{"compound": "MgCdPI", "space_group": "P3m1", "system": "+1% biaxial strain in the (0001) plane", "method": "PBE+D3(BJ)", "unit-cell edge length a [angstrom]": 4.389, "unit cell dimension c [angstrom]": 7.423, "theoretical density [g/cm3]": 3.950, "average nearest-neighbor distance [angstrom]": 2.569, "shortest P nearest-neighbour distance [angstrom]": 2.409, "first-shell P bond distance (max.) [angstrom]": 2.535}